DFT results

TiAl (titanium aluminide) in P4/mmm, one B atom captured by the Ti monovacancy, B coordinated by 4 Ti and 8 Al, vacancy formation energy included, B referenced to α-rhombohedral boron and removed Ti to elemental Ti by RPBE on rescaled r2SCAN geometries (remark: not checked against measurements; run without spin, though r2SCAN would give the crystal moments) -> solution energy (without zero-point energy) 1.74 eV